| Compound | Space group | System | Functional | Remark | Result |
|---|---|---|---|---|---|
| Zr3C | Immm | - | HSE | - | E_f -0.50 eV per atom |
| rhombohedral Cd4HgS3Te2 | R3m | - | GGA-PBEsol | - | E_f -0.41 eV per atom |
| tetragonal CaCuNiP2 | I-4m2 | - | PET-OMat-S (machine-learned potential) | without LO-TO splitting | highest Γ-point phonon frequency 388 1/cm |
| tetragonal Cu2HgS4Si | I-42m | - | LDA | - | mh* (harmonic average over directions) 0.344 m_e; isotropic shear modulus μ (Hill approximation) 32.19 GPa; VRH Young's modulus 86.71 GPa; C11 123.2 GPa; C12 84.37 GPa |
| trigonal Bi4P2S3 | P-3m1 | cell parameters taken from Bi4As2S3 | rVV10 | - | lowest optical phonon frequency at Γ (imaginary shown as negative) -54.35 1/cm |
| tetragonal CaIr2Ti | P4/mmm | - | PBEsol+DMFT | - | maximum long-time d-shell magnetic moment in the paramagnetic phase 0.054 μ_B; max. instantaneous d moment 1.532 μ_B; effective mass enhancement 1.029 |
| trigonal Lu3S2Te | P-3m1 | - | PET-OMat-S (machine-learned potential) | - | lowest optical phonon frequency at Γ (imaginary shown as negative) 74.45 1/cm |
| KZn2BSe3Cl2 | R32 | - | LDA | - | mh* (harmonic average over directions) 0.576 m_e |
| Ba3BeN2Se | P4/mmm | - | mBEEF | - | E_f -1.07 eV per atom |
| NbW2AlN4 | P3m1 | - | GGA-PBEsol | - | E_f -0.62 eV per atom |
| tetragonal AgC2Na | P4/mmm | - | HSE | - | calculated band gap 2.16 eV |
| D019 Ni3Sn | - | (10-10) biaxial strain, ε = -0.8% | r²SCAN+rVV10 | - | N(E) within ~0.2 eV of EF 0.549 states/eV per atom; E_strained − E_unstrained 1.771 meV per atom; average in-plane normal stress (+ tensile, − compressive) -2.859 GPa |
| trigonal As2BiLa3 | P-3m1 | - | HSE | - | mean atomic volume 31.7 Å3/atom |
| triclinic Hf2S3Se3Ti | P1 | pressurized to 4.5 GPa | r²SCAN+D3(BJ) | - | longest Se–X distance (X = first-shell neighbor) 2.637 Å; relative volume change -9.287 % |
| tetragonal Ge2SiSnTe8 | P-4 | - | PBEsol+D3(BJ) | - | calculated lowest direct bandgap 0.208 eV |
| AgGaSe2O8 | C2/m | - | GGA-PBEsol | - | mean atomic volume 13.5 Å3/atom |